DFT results

Q: What does HSE06 give for an oxygen divacancy (VO–VO) in A-type La<sub>2</sub>O<sub>3</sub> (charge +1, spin 1/2, on the O site with 6 La at a mean 2.73 Å and the O site with 4 La at a mean 2.39 Å, about Cs symmetry, nucleus: La with 5 O at 2.32 to 2.77 Å, 4.09 Å from the atom with the most spin, mean of 2 alike) (remark: hardly checked against measurements for such a metal; the orbital term is left out, and may be large; the isotropic part lacks core polarization)?
A: The smallest-magnitude principal value of the ¹³⁹La hyperfine tensor is 19.4 MHz, the middle eigenvalue of the ¹³⁹La hyperfine interaction tensor (ordered by absolute value) is -42.8 MHz and the largest-magnitude principal value of the HFC tensor A(¹³⁹La) is -61.5 MHz.